Calculated properties

Formula & Symmetry & System & measured & Functional & Result \\
\hline
orthorhombic Sc$_{2}$HfN & #71 & - & - & PET-OMat-S (machine-learned potential) & lowest optical phonon at the zone centre (negative if imaginary) 150.8 cm⁻¹ \\
Hf2GeN & P63/mmc & -2.4% biaxial strain in the (0001) plane & - & HSE06 hybrid DFT & lowest optical phonon at the zone centre (negative if imaginary) 62.33 cm⁻¹ \\
monoclinic rhodium tribromide (RhBr$_{3}$) & #12 & at a pressure of 2 GPa & - & rVV10 & lowest optical phonon at the zone centre (negative if imaginary) 72.58 cm⁻¹ \\
trigonal SnTaS$_{3}$Se & #156 & - & - & r2SCAN+rVV10 & lowest optical phonon at the zone centre (negative if imaginary) 24.49 cm⁻¹ \\
tetragonal EuFeGe$_{3}$ & #107 & - & - & SevenNet-l3i5 (machine-learned potential) & lowest optical phonon at the zone centre (negative if imaginary) 76.20 cm⁻¹ \\
Na6OPo2 & P-3m1 & - & - & DFT (PBEsol) & lowest optical phonon at the zone centre (negative if imaginary) 57.49 cm⁻¹ \\
KNbO3 & Amm2 & - & electronic permittivity = 4.5 (single crystal, at 1060 nm, square of refractive index at 1.06 um), refractive index = 2.33 (at 633 nm) & r2SCAN meta-GGA & lowest optical phonon at the zone centre (negative if imaginary) -41.45 cm⁻¹; mean electronic relative permittivity 4.896; long-wavelength refractive index (mean over directions) 2.213 \\
hexagonal niobium disilicide & - & - & - & r2SCAN meta-GGA & lowest optical phonon at the zone centre (negative if imaginary) 147.0 cm⁻¹ \\
Ge3Si2 & R-3m & +3% biaxial strain in the (0001) plane & - & r2SCAN meta-GGA & lowest optical phonon at the zone centre (negative if imaginary) 55.68 cm⁻¹ \\
orthorhombic Zr$_{2}$Co$_{2}$Ag & #71 & - & - & DFT (PBEsol) & lowest optical phonon at the zone centre (negative if imaginary) 110.5 cm⁻¹ \\
In5NP3As & Imm2 & -1% uniaxial strain along [100] & - & SevenNet-l3i5 (machine-learned potential) & lowest optical phonon at the zone centre (negative if imaginary) 52.13 cm⁻¹ \\
tetragonal La$_{2}$Co$_{4}$ZnGe$_{3}$ & #115 & - & - & MACE-MPA-0 (machine-learned potential) & lowest optical phonon at the zone centre (negative if imaginary) 72.51 cm⁻¹ \\